Relaxed structures from a DFT study of these cases:
- H2 adsorbed on β-Si3N4(0001) with 6.0 OH and 6.0 NH per nm², carrying the product of O-H* + RuCpEt(CO)2 → O-Ru(C5H5)(CO)2* + C2H6
- the reaction Ru(C5H5)(CO)2* + H2 → RuH(C5H5)(CO)2* + H* (with that H on an atom that held the fragment) on β-Si3N4(0001) with 6.0 OH and 6.0 NH per nm², carrying the product of O-H* + RuCpEt(CO)2 → O-Ru(C5H5)(CO)2* + C2H6
- the reaction Ru(C5H5)(CO)2* + H2 → RuH(CO)2* + CpH on β-Si3N4(0001) with 6.0 OH and 6.0 NH per nm², carrying the product of O-H* + RuCpEt(CO)2 → O-Ru(C5H5)(CO)2* + C2H6

They can include metastable forms and reference structures, such as a clean host or a free molecule. Learned potentials proposed many of the starting structures, and made any amorphous part.

A slab (C7H42N60O11RuSi45), relaxed in r2SCAN+rVV10 with the first 60 atoms held:
166
Lattice="13.1581 0 0 -6.5791 11.3953 0 0 0 27.5" pbc="T T F"
H 10.907 0.976 6
H 6.859 1.361 6
H 1.971 1.461 6
H 4.328 4.775 6
H 0.28 5.159 6
H 8.55 5.26 6
H -2.251 8.573 6
H 6.859 8.958 6
H 1.971 9.058 6
H 4.546 1.866 6.36
H -0.657 2.727 6.36
H 9.269 3.005 6.359
H -2.033 5.664 6.36
H 5.922 6.525 6.36
H 2.689 6.803 6.359
H 4.546 9.463 6.36
H -0.657 10.323 6.36
H -3.89 10.602 6.359
N 8.772 0 7.197
Si 10.487 0.212 7.197
Si 7.731 1.379 7.197
Si 1.52 2.207 7.197
N -0.203 2.392 7.197
N 4.609 2.426 7.197
N 8.752 2.779 7.197
N 2.193 3.798 7.197
Si 3.908 4.011 7.197
Si 1.152 5.177 7.197
Si 8.099 6.006 7.197
N -1.97 6.225 7.197
N 6.376 6.191 7.197
N 2.173 6.577 7.197
N -4.386 7.597 7.197
Si -2.672 7.809 7.197
Si 7.731 8.975 7.197
Si 1.52 9.804 7.197
N -0.203 9.989 7.197
N 4.609 10.023 7.197
N -4.406 10.375 7.197
N 4.386 0 8.649
N 10.985 1.02 8.649
N 1.97 1.372 8.649
N 6.783 1.406 8.649
Si 5.059 1.591 8.649
Si -1.152 2.42 8.649
Si 9.251 3.586 8.649
N -2.193 3.799 8.649
N 4.406 4.818 8.649
N 0.203 5.205 8.649
N 8.549 5.171 8.649
Si -1.52 5.389 8.649
Si 5.427 6.218 8.649
Si 2.672 7.384 8.649
N 4.386 7.597 8.649
N -2.173 8.617 8.649
N 1.97 8.969 8.649
N 6.782 9.003 8.649
Si 5.059 9.188 8.649
Si -1.152 10.017 8.649
Si -3.908 11.183 8.649
N 8.772 0.001 10.124
Si 10.494 0.199 10.098
Si 7.74 1.393 10.099
Si 1.51 2.213 10.102
N -0.218 2.397 10.102
N 4.617 2.415 10.095
N 8.769 2.791 10.101
N 2.194 3.805 10.117
Si 3.913 3.999 10.095
Si 1.159 5.19 10.098
Si 8.085 6.006 10.098
N -1.965 6.208 10.1
N 6.359 6.191 10.098
N 2.181 6.593 10.1
N -4.384 7.593 10.12
Si -2.665 7.797 10.102
Si 7.737 8.98 10.097
Si 1.502 9.807 10.098
N -0.223 9.993 10.101
N 4.611 10.004 10.099
N -4.396 10.382 10.097
N 1.964 1.396 11.549
N 4.419 4.793 11.545
N 6.787 8.971 11.538
N 4.385 0.009 11.638
N 11.002 0.991 11.552
N 6.8 1.436 11.551
Si 5.075 1.589 11.556
Si -1.153 2.402 11.57
Si 9.25 3.604 11.566
N 0.218 5.229 11.551
N 8.522 5.172 11.552
Si -1.504 5.389 11.565
Si 5.415 6.205 11.559
Si 2.658 7.404 11.563
N -2.17 8.598 11.555
N 1.936 8.975 11.553
Si 5.077 9.172 11.554
Si -1.176 10.011 11.562
Si -3.921 11.205 11.559
N -2.187 3.796 11.669
N 4.377 7.591 11.661
N -4.45 10.345 12.924
Si 10.469 0.212 13.012
Si 7.73 1.363 13.018
Si 1.558 2.199 13.04
N -0.158 2.415 12.988
N 4.566 2.438 12.971
N 8.766 2.731 12.974
Si 3.893 4.019 13.007
Si 1.153 5.16 13.014
Si 8.117 6.022 13.016
N -2.024 6.249 12.963
N 6.411 6.221 12.97
N 2.173 6.541 12.976
Si -2.694 7.838 13.031
Si 7.731 8.972 13.008
Si 1.526 9.817 13.017
N -0.177 10.025 12.97
N 4.562 10.027 12.964
N 2.195 3.808 13.146
N 8.769 0 13.154
N 8.766 7.605 13.157
H 4.03 1.815 13.584
H 9.54 2.632 13.631
H -0.456 3.163 13.616
H -2.484 5.628 13.629
H 2.953 6.436 13.626
H 6.108 6.944 13.622
H 4.083 9.404 13.615
H -0.485 10.745 13.624
H -4.393 10.951 13.744
H 11.849 1.427 14.17
H 5.972 1.943 14.159
H 8.455 4.233 14.228
H 5.287 5.209 14.192
H -0.563 5.748 14.245
H 1.868 8.028 14.222
H -1.271 8.978 14.214
H 6.001 9.587 14.172
O 10.952 1.072 14.311
O 2.144 1.324 14.252
O 6.729 1.343 14.311
O 4.374 4.888 14.303
O 0.172 5.116 14.323
O 8.63 5.184 14.321
O 2.041 8.979 14.322
O 6.752 8.981 14.323
O -2.171 8.637 14.354
H -3.312 10.235 15.582
Ru 1.919 1.494 16.3
C 0.198 2.208 16.313
C -3.674 10.787 16.441
O -0.849 2.653 16.466
C 2.555 3.244 16.504
H -5.786 10.098 16.586
O 2.913 4.283 16.821
H 4.702 0.569 17.038
C -4.994 10.729 16.958
C 3.662 0.322 17.192
C 1.522 0.245 18.066
C 2.799 0.859 18.209
H 0.663 0.423 18.694
H 3.078 1.572 18.969
H 0.259 3.506 19.22
H 0.975 3.621 19.381

A slab (C7H42N60O11RuSi45), relaxed in r2SCAN+rVV10 with the first 60 atoms held:
166
Lattice="13.1581 0 0 -6.5791 11.3953 0 0 0 27.5" pbc="T T F"
H 10.907 0.976 6
H 6.859 1.361 6
H 1.971 1.461 6
H 4.328 4.775 6
H 0.28 5.159 6
H 8.55 5.26 6
H -2.251 8.573 6
H 6.859 8.958 6
H 1.971 9.058 6
H 4.546 1.866 6.36
H -0.657 2.727 6.36
H 9.269 3.005 6.359
H -2.033 5.664 6.36
H 5.922 6.525 6.36
H 2.689 6.803 6.359
H 4.546 9.463 6.36
H -0.657 10.323 6.36
H -3.89 10.602 6.359
N 8.772 0 7.197
Si 10.487 0.212 7.197
Si 7.731 1.379 7.197
Si 1.52 2.207 7.197
N -0.203 2.392 7.197
N 4.609 2.426 7.197
N 8.752 2.779 7.197
N 2.193 3.798 7.197
Si 3.908 4.011 7.197
Si 1.152 5.177 7.197
Si 8.099 6.006 7.197
N -1.97 6.225 7.197
N 6.376 6.191 7.197
N 2.173 6.577 7.197
N -4.386 7.597 7.197
Si -2.672 7.809 7.197
Si 7.731 8.975 7.197
Si 1.52 9.804 7.197
N -0.203 9.989 7.197
N 4.609 10.023 7.197
N -4.406 10.375 7.197
N 4.386 0 8.649
N 10.985 1.02 8.649
N 1.97 1.372 8.649
N 6.783 1.406 8.649
Si 5.059 1.591 8.649
Si -1.152 2.42 8.649
Si 9.251 3.586 8.649
N -2.193 3.799 8.649
N 4.406 4.818 8.649
N 0.203 5.205 8.649
N 8.549 5.171 8.649
Si -1.52 5.389 8.649
Si 5.427 6.218 8.649
Si 2.672 7.384 8.649
N 4.386 7.597 8.649
N -2.173 8.617 8.649
N 1.97 8.969 8.649
N 6.782 9.003 8.649
Si 5.059 9.188 8.649
Si -1.152 10.017 8.649
Si -3.908 11.183 8.649
N 8.773 0.001 10.125
Si 10.495 0.199 10.098
Si 7.74 1.391 10.098
Si 1.512 2.212 10.103
N -0.217 2.398 10.1
N 4.618 2.413 10.096
N 8.77 2.789 10.1
N 2.194 3.804 10.116
Si 3.914 3.998 10.096
Si 1.16 5.19 10.095
Si 8.084 6.006 10.098
N -1.968 6.207 10.097
N 6.358 6.19 10.099
N 2.182 6.593 10.1
N -4.385 7.594 10.12
Si -2.666 7.798 10.102
Si 7.738 8.982 10.096
Si 1.501 9.807 10.098
N -0.223 9.994 10.102
N 4.611 10.003 10.099
N -4.397 10.385 10.099
N 6.801 1.432 11.55
N 4.415 4.793 11.548
N 0.215 5.23 11.543
N 8.522 5.169 11.55
N 6.787 8.976 11.537
N 4.382 0.006 11.647
N 11.008 0.989 11.552
N 1.961 1.394 11.551
Si 5.076 1.587 11.559
Si -1.151 2.404 11.567
Si 9.25 3.602 11.562
Si -1.506 5.39 11.561
Si 5.414 6.202 11.562
Si 2.657 7.404 11.564
N -2.167 8.595 11.556
N 1.94 8.976 11.553
Si 5.077 9.171 11.553
Si -1.176 10.009 11.566
Si -3.925 11.204 11.566
N -2.186 3.795 11.667
N 4.377 7.59 11.664
N -4.454 10.331 12.923
Si 10.477 0.214 13.013
Si 7.733 1.358 13.015
Si 1.562 2.195 13.046
N -0.159 2.414 12.992
N 4.566 2.439 12.971
N 8.767 2.728 12.969
Si 3.888 4.016 13.009
Si 1.147 5.161 13.006
Si 8.114 6.012 13.016
N -2.026 6.247 12.962
N 6.408 6.208 12.973
N 2.168 6.541 12.976
Si -2.697 7.838 13.033
Si 7.729 8.956 13.007
Si 1.528 9.818 13.018
N -0.172 10.024 12.97
N 4.564 10.022 12.972
N 2.188 3.81 13.14
N 8.779 -0.001 13.155
N 8.764 7.592 13.154
H 4.033 1.812 13.583
H 9.543 2.631 13.624
H -0.437 3.184 13.603
H -2.5 5.625 13.616
H 2.943 6.436 13.631
H 6.109 6.93 13.628
H 4.048 9.401 13.598
H -0.488 10.726 13.639
H -4.218 10.813 13.788
H 11.871 1.472 14.085
H 5.947 9.495 14.115
H 5.997 1.937 14.208
H 8.448 4.22 14.22
H 5.272 5.189 14.228
H -0.599 5.746 14.18
H 1.867 8.033 14.235
O 10.991 1.087 14.298
O 2.159 1.336 14.261
O 6.75 1.329 14.315
O 4.356 4.874 14.321
O 0.137 5.117 14.293
O 8.631 5.17 14.318
O 6.73 8.941 14.306
H -1.299 8.972 14.267
O 2.054 8.983 14.321
O -2.203 8.636 14.362
H 6.418 11.179 15.441
C 0.252 0.192 16.35
Ru 2.005 1.686 16.301
C 2.083 3.559 16.308
C 3.853 1.643 16.547
O 2.112 4.685 16.512
H -0.988 2.013 16.651
O 4.968 1.61 16.811
H -4.716 10.121 16.829
C -0.16 1.397 16.962
C -5.225 11.044 17.059
C 1.636 0.543 18.145
C 0.712 1.625 18.082
H 0.653 2.449 18.776
H 2.406 0.416 18.89
H 3.372 3.627 19.172
H 3.863 3.213 19.544

A slab (C7H40N60O11RuSi45), relaxed in r2SCAN+rVV10 with the first 60 atoms held:
164
Lattice="13.1581 0 0 -6.5791 11.3953 0 0 0 27.5" pbc="T T F"
H 10.907 0.976 6
H 6.859 1.361 6
H 1.971 1.461 6
H 4.328 4.775 6
H 0.28 5.159 6
H 8.55 5.26 6
H -2.251 8.573 6
H 6.859 8.958 6
H 1.971 9.058 6
H 4.546 1.866 6.36
H -0.657 2.727 6.36
H 9.269 3.005 6.359
H -2.033 5.664 6.36
H 5.922 6.525 6.36
H 2.689 6.803 6.359
H 4.546 9.463 6.36
H -0.657 10.323 6.36
H -3.89 10.602 6.359
N 8.772 0 7.197
Si 10.487 0.212 7.197
Si 7.731 1.379 7.197
Si 1.52 2.207 7.197
N -0.203 2.392 7.197
N 4.609 2.426 7.197
N 8.752 2.779 7.197
N 2.193 3.798 7.197
Si 3.908 4.011 7.197
Si 1.152 5.177 7.197
Si 8.099 6.006 7.197
N -1.97 6.225 7.197
N 6.376 6.191 7.197
N 2.173 6.577 7.197
N -4.386 7.597 7.197
Si -2.672 7.809 7.197
Si 7.731 8.975 7.197
Si 1.52 9.804 7.197
N -0.203 9.989 7.197
N 4.609 10.023 7.197
N -4.406 10.375 7.197
N 4.386 0 8.649
N 10.985 1.02 8.649
N 1.97 1.372 8.649
N 6.783 1.406 8.649
Si 5.059 1.591 8.649
Si -1.152 2.42 8.649
Si 9.251 3.586 8.649
N -2.193 3.799 8.649
N 4.406 4.818 8.649
N 0.203 5.205 8.649
N 8.549 5.171 8.649
Si -1.52 5.389 8.649
Si 5.427 6.218 8.649
Si 2.672 7.384 8.649
N 4.386 7.597 8.649
N -2.173 8.617 8.649
N 1.97 8.969 8.649
N 6.782 9.003 8.649
Si 5.059 9.188 8.649
Si -1.152 10.017 8.649
Si -3.908 11.183 8.649
N 8.772 0.001 10.124
Si 10.494 0.199 10.098
Si 7.74 1.392 10.098
Si 1.51 2.213 10.101
N -0.219 2.397 10.102
N 4.616 2.415 10.094
N 8.769 2.791 10.101
N 2.194 3.805 10.117
Si 3.913 3.999 10.095
Si 1.159 5.191 10.098
Si 8.085 6.006 10.098
N -1.965 6.207 10.099
N 6.359 6.192 10.098
N 2.182 6.593 10.101
N -4.384 7.593 10.119
Si -2.665 7.797 10.101
Si 7.736 8.981 10.098
Si 1.502 9.807 10.098
N -0.222 9.993 10.101
N 4.612 10.004 10.099
N -4.396 10.383 10.098
N 1.964 1.396 11.548
N 6.799 1.436 11.55
N 4.42 4.795 11.545
N 6.788 8.971 11.54
N 4.384 0.007 11.639
N 10.999 0.992 11.551
Si 5.074 1.587 11.553
Si -1.154 2.401 11.571
Si 9.249 3.603 11.565
N 0.218 5.229 11.55
N 8.522 5.172 11.551
Si -1.504 5.388 11.564
Si 5.415 6.208 11.559
Si 2.658 7.405 11.565
N -2.169 8.597 11.554
N 1.937 8.976 11.553
Si 5.078 9.175 11.558
Si -1.176 10.009 11.561
Si -3.923 11.205 11.561
N -2.187 3.795 11.669
N 4.377 7.593 11.663
N -4.449 10.344 12.927
Si 10.468 0.216 13.013
Si 7.727 1.364 13.018
Si 1.558 2.201 13.038
N -0.157 2.415 12.987
N 4.565 2.436 12.969
N 8.764 2.732 12.974
Si 3.895 4.019 13.007
Si 1.152 5.16 13.013
Si 8.118 6.021 13.016
N -2.025 6.246 12.962
N 6.411 6.221 12.971
N 2.172 6.541 12.977
Si -2.693 7.836 13.03
Si 7.732 8.971 13.012
Si 1.527 9.818 13.017
N -0.176 10.025 12.968
N 4.563 10.033 12.965
N 2.196 3.81 13.146
N 8.767 0.003 13.156
N -4.391 7.604 13.156
H 4.018 1.814 13.573
H 9.54 2.629 13.628
H -0.456 3.157 13.621
H -2.487 5.625 13.625
H 2.949 6.439 13.63
H 6.111 6.947 13.621
H 4.096 9.41 13.624
H -0.485 10.741 13.625
H -4.387 10.94 13.754
H 5.957 1.949 14.123
O 2.146 1.326 14.247
H 11.843 1.422 14.194
H 8.456 4.23 14.221
H 5.296 5.21 14.179
H -0.569 5.744 14.237
H 1.866 8.031 14.23
H -1.252 8.952 14.207
H 6.023 9.591 14.215
O 10.938 1.083 14.312
O 6.716 1.357 14.305
O 4.387 4.88 14.304
O 0.166 5.112 14.319
O 8.63 5.181 14.32
O 2.041 8.983 14.324
O 6.762 8.968 14.331
O -2.159 8.631 14.351
H -2.811 10.532 15.449
Ru 2.161 1.579 16.296
C -3.083 11.08 16.342
C 2.419 3.434 16.369
C 0.336 1.903 16.494
H 5.153 1.165 16.556
O 2.561 4.546 16.599
O -0.764 2.108 16.744
C 4.208 0.776 16.903
H -4.989 10.076 16.901
C -4.258 10.847 17.095
C 3.458 1.232 18.04
C 2.295 0.418 18.159
H 3.739 2.034 18.705
H 1.545 0.495 18.93

A slab (C2H36N60O11RuSi45), relaxed in r2SCAN+rVV10 with the first 60 atoms held:
155
Lattice="13.1581 0 0 -6.5791 11.3953 0 0 0 27.5" pbc="T T F"
H 10.907 0.976 6
H 6.859 1.361 6
H 1.971 1.461 6
H 4.328 4.775 6
H 0.28 5.159 6
H 8.55 5.26 6
H -2.251 8.573 6
H 6.859 8.958 6
H 1.971 9.058 6
H 4.546 1.866 6.36
H -0.657 2.727 6.36
H 9.269 3.005 6.359
H -2.033 5.664 6.36
H 5.922 6.525 6.36
H 2.689 6.803 6.359
H 4.546 9.463 6.36
H -0.657 10.323 6.36
H -3.89 10.602 6.359
N 8.772 0 7.197
Si 10.487 0.212 7.197
Si 7.731 1.379 7.197
Si 1.52 2.207 7.197
N -0.203 2.392 7.197
N 4.609 2.426 7.197
N 8.752 2.779 7.197
N 2.193 3.798 7.197
Si 3.908 4.011 7.197
Si 1.152 5.177 7.197
Si 8.099 6.006 7.197
N -1.97 6.225 7.197
N 6.376 6.191 7.197
N 2.173 6.577 7.197
N -4.386 7.597 7.197
Si -2.672 7.809 7.197
Si 7.731 8.975 7.197
Si 1.52 9.804 7.197
N -0.203 9.989 7.197
N 4.609 10.023 7.197
N -4.406 10.375 7.197
N 4.386 0 8.649
N 10.985 1.02 8.649
N 1.97 1.372 8.649
N 6.783 1.406 8.649
Si 5.059 1.591 8.649
Si -1.152 2.42 8.649
Si 9.251 3.586 8.649
N -2.193 3.799 8.649
N 4.406 4.818 8.649
N 0.203 5.205 8.649
N 8.549 5.171 8.649
Si -1.52 5.389 8.649
Si 5.427 6.218 8.649
Si 2.672 7.384 8.649
N 4.386 7.597 8.649
N -2.173 8.617 8.649
N 1.97 8.969 8.649
N 6.782 9.003 8.649
Si 5.059 9.188 8.649
Si -1.152 10.017 8.649
Si -3.908 11.183 8.649
N 8.773 -0.001 10.121
Si 10.493 0.198 10.098
Si 7.741 1.39 10.097
Si 1.509 2.212 10.101
N -0.218 2.396 10.101
N 4.615 2.412 10.097
N 8.768 2.789 10.099
N 2.193 3.802 10.117
Si 3.913 3.999 10.095
Si 1.16 5.191 10.097
Si 8.085 6.007 10.099
N -1.967 6.207 10.099
N 6.358 6.193 10.099
N 2.184 6.592 10.101
N -4.384 7.595 10.118
Si -2.665 7.796 10.1
Si 7.739 8.983 10.097
Si 1.502 9.806 10.099
N -0.223 9.995 10.102
N 4.613 10.005 10.099
N -4.398 10.388 10.099
N 10.997 0.994 11.549
N 6.8 1.429 11.548
N 4.416 4.797 11.545
N 0.216 5.228 11.547
N 8.52 5.169 11.549
N 6.792 8.991 11.54
N 1.96 1.389 11.553
Si 5.079 1.585 11.555
Si -1.16 2.403 11.565
Si 9.247 3.602 11.563
Si -1.506 5.39 11.565
Si 5.415 6.206 11.562
Si 2.661 7.405 11.565
N -2.165 8.592 11.552
N 1.94 8.975 11.551
Si 5.079 9.179 11.561
Si -1.172 10.003 11.567
Si -3.922 11.2 11.565
N 4.383 0.004 11.661
N -2.19 3.797 11.667
N 4.381 7.594 11.664
N -4.446 10.327 12.927
Si 10.471 0.218 13.015
Si 7.731 1.357 13.015
Si 1.545 2.204 13.025
N -0.162 2.413 12.976
N 4.574 2.451 12.961
N 8.761 2.729 12.969
Si 3.888 4.025 13.005
Si 1.149 5.16 13.008
Si 8.113 6.01 13.018
N -2.017 6.249 12.968
N 6.405 6.207 12.975
N 2.17 6.537 12.972
Si -2.699 7.832 13.026
Si 7.725 8.952 13.011
Si 1.534 9.815 13.018
N -0.169 10.018 12.969
N 4.567 10.038 12.964
N 2.191 3.805 13.133
N 8.764 7.589 13.146
N 8.773 0 13.15
H 4.114 1.821 13.615
H 9.533 2.634 13.629
H -0.461 3.147 13.619
H -2.482 5.628 13.63
H 2.936 6.449 13.639
H 6.108 6.93 13.631
H 4.114 9.416 13.633
H -0.484 10.718 13.64
H -3.954 10.569 13.778
H 11.858 1.41 14.193
H 6.018 1.975 14.214
H 8.45 4.224 14.236
H 5.26 5.199 14.241
O 10.947 1.088 14.313
O 6.743 1.335 14.316
O 2.054 1.396 14.342
O 4.345 4.877 14.322
O 0.169 5.102 14.317
O 8.634 5.173 14.32
H -0.561 5.74 14.251
H 1.858 8.041 14.261
O -2.224 8.665 14.343
O 6.752 8.912 14.323
H -1.308 8.972 14.266
O 2.056 8.988 14.325
H 6.044 9.572 14.262
Ru 2.494 1.888 16.173
H 4.022 2.129 16.194
C 2.373 3.64 16.583
O 2.313 4.756 16.836
C 2.722 1.636 17.994
O 2.859 1.441 19.116

A slab (C2H36N60O11RuSi45), relaxed in r2SCAN+rVV10 with the first 60 atoms held:
155
Lattice="13.1581 0 0 -6.5791 11.3953 0 0 0 27.5" pbc="T T F"
H 10.907 0.976 6
H 6.859 1.361 6
H 1.971 1.461 6
H 4.328 4.775 6
H 0.28 5.159 6
H 8.55 5.26 6
H -2.251 8.573 6
H 6.859 8.958 6
H 1.971 9.058 6
H 4.546 1.866 6.36
H -0.657 2.727 6.36
H 9.268 3.005 6.359
H -2.033 5.664 6.36
H 5.922 6.525 6.36
H 2.69 6.803 6.359
H 4.546 9.463 6.36
H -0.657 10.323 6.36
H -3.89 10.602 6.359
N 8.772 0 7.197
Si 10.487 0.212 7.197
Si 7.731 1.378 7.197
Si 1.52 2.207 7.197
N -0.203 2.392 7.197
N 4.609 2.426 7.197
N 8.752 2.779 7.197
N 2.193 3.798 7.197
Si 3.908 4.011 7.197
Si 1.152 5.177 7.197
Si 8.099 6.006 7.197
N -1.97 6.225 7.197
N 6.376 6.19 7.197
N 2.173 6.577 7.197
N -4.386 7.597 7.197
Si -2.672 7.809 7.197
Si 7.731 8.975 7.197
Si 1.52 9.804 7.197
N -0.203 9.989 7.197
N 4.609 10.023 7.197
N -4.406 10.375 7.197
N 4.386 0 8.649
N 10.985 1.02 8.649
N 1.97 1.372 8.649
N 6.782 1.406 8.649
Si 5.059 1.591 8.649
Si -1.152 2.42 8.649
Si 9.251 3.586 8.649
N -2.193 3.798 8.649
N 4.406 4.818 8.649
N 0.203 5.205 8.649
N 8.549 5.171 8.649
Si -1.52 5.39 8.649
Si 5.427 6.218 8.649
Si 2.672 7.384 8.649
N 4.386 7.597 8.649
N -2.173 8.617 8.649
N 1.97 8.969 8.649
N 6.782 9.003 8.649
Si 5.059 9.188 8.649
Si -1.152 10.017 8.649
Si -3.908 11.183 8.649
N 8.77 0 10.117
Si 10.49 0.196 10.096
Si 7.74 1.391 10.098
Si 1.508 2.213 10.098
N -0.217 2.399 10.094
N 4.616 2.413 10.096
N 8.766 2.791 10.099
N 2.194 3.805 10.147
Si 3.917 3.997 10.098
Si 1.16 5.195 10.1
Si 8.085 6.009 10.097
N -1.956 6.21 10.102
N 6.357 6.191 10.098
N 2.182 6.594 10.103
N -4.382 7.594 10.113
Si -2.663 7.799 10.104
Si 7.739 8.981 10.098
Si 1.501 9.807 10.099
N -0.223 9.994 10.102
N 4.614 10.005 10.099
N -4.396 10.386 10.103
N 10.992 0.998 11.542
N 1.972 1.395 11.541
N 6.8 1.434 11.549
Si -1.169 2.406 11.55
N 4.412 4.798 11.548
N 8.521 5.175 11.547
N 6.795 8.982 11.54
Si 5.079 1.584 11.557
Si 9.242 3.606 11.563
N 0.224 5.219 11.558
Si -1.506 5.388 11.568
Si 5.414 6.216 11.559
Si 2.66 7.412 11.566
N -2.165 8.596 11.555
N 1.94 8.978 11.553
Si 5.084 9.184 11.563
Si -1.168 10.006 11.57
Si -3.917 11.198 11.569
N 4.386 0.005 11.652
N -2.194 3.8 11.659
N 4.379 7.599 11.665
N -0.157 2.429 12.936
N -4.47 10.365 12.942
Si 10.473 0.225 13.011
Si 7.729 1.362 13.018
Si 1.532 2.151 13.025
N 4.561 2.444 12.961
N 8.756 2.737 12.97
Si 3.925 4.031 13.023
Si 1.142 5.173 13.025
Si 8.123 6.027 13.011
N -2.016 6.247 12.97
N 6.416 6.232 12.965
N 2.173 6.533 12.971
Si -2.689 7.84 13.035
Si 7.733 8.97 13.017
Si 1.537 9.822 13.02
N -0.165 10.019 12.97
N 4.575 10.049 12.96
N 8.775 0.008 13.14
N -4.385 7.605 13.132
N 2.203 3.802 13.298
H 4.086 1.819 13.614
H 9.524 2.65 13.635
H -0.488 3.112 13.615
H -2.501 5.629 13.622
H 2.938 6.469 13.643
H 6.132 6.976 13.605
H 4.146 9.43 13.647
H -0.49 10.703 13.652
H -4.192 10.791 13.822
H 5.334 5.29 14.109
H 8.443 4.247 14.249
H -0.607 5.727 14.234
O 10.933 1.093 14.316
O 6.753 1.323 14.323
H 11.869 1.342 14.277
H 6.023 1.959 14.262
O 4.435 4.939 14.275
O 0.147 5.114 14.322
O 8.643 5.194 14.314
H 1.84 8.075 14.336
O 6.762 8.899 14.328
H -1.296 8.955 14.307
O 2.071 9.014 14.333
H 6.082 9.586 14.328
O 2.019 1.433 14.369
O -2.209 8.642 14.361
Ru 2.189 3.142 15.552
H 3.697 2.963 15.813
C 2.346 4.795 16.366
O 2.458 5.846 16.816
C 2.014 2.342 17.192
O 1.919 1.838 18.216

A slab (C7H40N60O11RuSi45), relaxed in r2SCAN+rVV10 with the first 60 atoms held:
164
Lattice="13.1581 0 0 -6.5791 11.3953 0 0 0 27.5" pbc="T T F"
H 10.907 0.976 6
H 6.859 1.361 6
H 1.971 1.461 6
H 4.328 4.775 6
H 0.28 5.159 6
H 8.55 5.26 6
H -2.251 8.573 6
H 6.859 8.958 6
H 1.971 9.058 6
H 4.546 1.866 6.36
H -0.657 2.727 6.36
H 9.268 3.005 6.359
H -2.033 5.664 6.36
H 5.922 6.525 6.36
H 2.69 6.803 6.359
H 4.546 9.463 6.36
H -0.657 10.323 6.36
H -3.89 10.602 6.359
N 8.772 0 7.197
Si 10.487 0.212 7.197
Si 7.731 1.378 7.197
Si 1.52 2.207 7.197
N -0.203 2.392 7.197
N 4.609 2.426 7.197
N 8.752 2.779 7.197
N 2.193 3.798 7.197
Si 3.908 4.011 7.197
Si 1.152 5.177 7.197
Si 8.099 6.006 7.197
N -1.97 6.225 7.197
N 6.376 6.19 7.197
N 2.173 6.577 7.197
N -4.386 7.597 7.197
Si -2.672 7.809 7.197
Si 7.731 8.975 7.197
Si 1.52 9.804 7.197
N -0.203 9.989 7.197
N 4.609 10.023 7.197
N -4.406 10.375 7.197
N 4.386 0 8.649
N 10.985 1.02 8.649
N 1.97 1.372 8.649
N 6.782 1.406 8.649
Si 5.059 1.591 8.649
Si -1.152 2.42 8.649
Si 9.251 3.586 8.649
N -2.193 3.798 8.649
N 4.406 4.818 8.649
N 0.203 5.205 8.649
N 8.549 5.171 8.649
Si -1.52 5.39 8.649
Si 5.427 6.218 8.649
Si 2.672 7.384 8.649
N 4.386 7.597 8.649
N -2.173 8.617 8.649
N 1.97 8.969 8.649
N 6.782 9.003 8.649
Si 5.059 9.188 8.649
Si -1.152 10.017 8.649
Si -3.908 11.183 8.649
Si 10.488 0.198 10.098
Si 7.74 1.39 10.097
Si 1.507 2.214 10.094
N -0.219 2.391 10.101
N 4.612 2.411 10.099
N 8.762 2.792 10.099
N 2.192 3.802 10.12
Si 3.913 4 10.098
Si 1.16 5.194 10.099
Si 8.084 6.007 10.099
N -1.966 6.205 10.1
N 6.358 6.196 10.1
N 2.189 6.59 10.101
N -4.383 7.595 10.119
Si -2.663 7.794 10.097
Si 7.739 8.983 10.099
Si 1.503 9.805 10.098
N -0.222 9.995 10.1
N 4.618 10.008 10.102
N -4.398 10.391 10.1
N 2.189 11.394 10.113
N 10.97 1.005 11.545
N 6.798 1.432 11.548
N 4.418 4.797 11.549
N 0.219 5.231 11.55
N -2.16 8.59 11.546
N 1.939 8.971 11.549
N 6.801 9.001 11.549
N 1.967 1.388 11.551
Si 5.079 1.588 11.559
Si -1.174 2.398 11.561
Si 9.243 3.603 11.564
N 8.517 5.173 11.552
Si -1.502 5.382 11.564
Si 5.414 6.212 11.563
Si 2.666 7.406 11.566
Si 5.083 9.193 11.572
Si -1.165 10.003 11.563
Si -3.914 11.197 11.565
N 4.386 0.002 11.663
N 10.963 3.797 11.66
N 4.386 7.603 11.667
N -0.159 2.414 12.941
N -4.417 10.327 12.944
Si 10.468 0.23 13.021
Si 7.73 1.361 13.013
Si 1.517 2.24 12.976
N 4.568 2.45 12.964
N 8.754 2.738 12.975
Si 3.893 4.027 13.014
Si 1.143 5.16 13.02
Si 8.115 6.015 13.018
N -2.017 6.241 12.964
N 6.41 6.222 12.973
N 2.177 6.531 12.968
Si -2.688 7.822 13.012
Si 7.733 8.96 13.015
Si 1.543 9.816 13.016
N -0.167 10.016 12.97
N 4.582 10.069 12.958
N 8.764 0.004 13.126
N 2.195 3.802 13.143
N -4.385 7.594 13.151
H 9.526 2.646 13.636
H -2.473 5.62 13.632
H 2.94 6.45 13.639
H 6.097 6.933 13.634
H -0.468 10.739 13.623
H 4.16 1.825 13.655
H -0.558 2.937 13.713
H 4.27 9.454 13.704
H -3.768 10.404 13.721
H 8.45 4.234 14.244
H 5.268 5.203 14.237
H -1.28 8.995 14.184
O 10.872 1.105 14.332
O 6.749 1.323 14.322
O 2.087 1.419 14.34
H 6.049 1.991 14.264
O 4.354 4.884 14.324
O 0.18 5.128 14.334
O 8.629 5.185 14.327
H -0.549 5.764 14.269
H 1.857 8.043 14.258
O -2.189 8.67 14.315
O 2.049 8.991 14.328
O 6.789 8.906 14.351
H 11.795 1.017 14.628
H 6.353 9.744 14.551
O 0.237 0.425 15.203
C 1.451 0.725 15.259
H -4.118 8.65 15.882
H -2.181 10.418 16.541
C -4.072 9.243 16.78
Ru -4.902 11.329 17.013
C -3.055 10.177 17.125
C 1.523 1.627 17.763
H 7.237 8.628 17.87
C -5.009 9.207 17.859
O 1.523 2.641 18.31
C -3.383 10.716 18.413
C -4.575 10.066 18.885
H 3.782 0.042 18.96
H -5.07 10.247 19.825
